First-principles data

- cyclo[C(CHCH<sub>2</sub>)CHCHCHCHCH]_ads → cyclo[C(CHCH)CHCHCHCHCH]_ads + H_ads at the ruthenium (10-15) surface: r2SCAN+rVV10//rev-vdW-DF2 (remark: the same calculation in rev-vdW-DF2 missed its lab check) E<sub>a</sub> from the adsorbed reactant 0.56 eV, E<sub>a</sub>,app (from the gas-phase reactant) -3.86 eV